Simulation summary

MnFe8Pt3Pd4 (P4mm, #99), lattice parameters set to MnFe8Co3Pd4 values by r²SCAN (remark: doubtful) => second-order elastic constant C44 142.2 GPa, Poisson's ratio ν_H in the Hill approximation 0.349, longitudinal wave velocity of the polycrystalline aggregate 5.449 km/s, polycrystalline shear wave velocity 2.621 km/s, Debye temperature derived from elastic moduli 375.0 K
TaMn4Al3 (P4/mmm) by PET-OMat-S (machine-learned potential) (remark: doubtful: the cell is unstable against strain in DFT) => second-order elastic constant C44 98.55 GPa, Poisson's ratio ν_H in the Hill approximation 0.296, longitudinal wave velocity of the polycrystalline aggregate 5.720 km/s, polycrystalline shear wave velocity 3.077 km/s, Debye temperature derived from elastic moduli 432.6 K
RhPdIn2 (P4/mmm), started as P4/mmm (form 2) by PET-OMat-S (machine-learned potential) => second-order elastic constant C44 57.55 GPa, total energy with respect to the P4/mmm structure (form 1) -7.01 meV per atom, Poisson's ratio ν_H in the Hill approximation 0.370, longitudinal wave velocity of the polycrystalline aggregate 4.080 km/s, polycrystalline shear wave velocity 1.853 km/s, Debye temperature derived from elastic moduli 239.5 K
MgSn2As2 (R-3m, #166) by PET-MAD-S 1.6 (machine-learned potential) => second-order elastic constant C44 27.09 GPa, Poisson's ratio ν_H in the Hill approximation 0.249, longitudinal wave velocity of the polycrystalline aggregate 3.735 km/s, polycrystalline shear wave velocity 2.160 km/s, Debye temperature derived from elastic moduli 246.8 K
Ni7Ge (P-6m2, #187) by r²SCAN (remark: doubtful) => second-order elastic constant C44 60.58 GPa, Poisson's ratio ν_H in the Hill approximation 0.328, longitudinal wave velocity of the polycrystalline aggregate 5.831 km/s, polycrystalline shear wave velocity 2.951 km/s, Debye temperature derived from elastic moduli 445.3 K
UAsSe (I4/mmm, #139) by SevenNet-l3i5 (machine-learned potential) => second-order elastic constant C44 43.58 GPa, Poisson's ratio ν_H in the Hill approximation 0.276, longitudinal wave velocity of the polycrystalline aggregate 3.821 km/s, polycrystalline shear wave velocity 2.126 km/s, Debye temperature derived from elastic moduli 251.7 K
Hf3Sc3Ru4Ir2 (P4/mmm, #123) by SevenNet-l3i5 (machine-learned potential) => second-order elastic constant C44 42.76 GPa, Poisson's ratio ν_H in the Hill approximation 0.383, longitudinal wave velocity of the polycrystalline aggregate 4.665 km/s, polycrystalline shear wave velocity 2.033 km/s, Debye temperature derived from elastic moduli 266.5 K
IrCo2PdGa4 (R-3m) by MACE-MPA-0 (machine-learned potential) => second-order elastic constant C44 29.02 GPa, Poisson's ratio ν_H in the Hill approximation 0.407, longitudinal wave velocity of the polycrystalline aggregate 4.511 km/s, polycrystalline shear wave velocity 1.784 km/s, Debye temperature derived from elastic moduli 253.6 K